PBEsol predicts that Si: silicon with 3 Si removed, in charge state −1, structure 0b1771 has an energy relative to the initial configuration of -0.26 eV.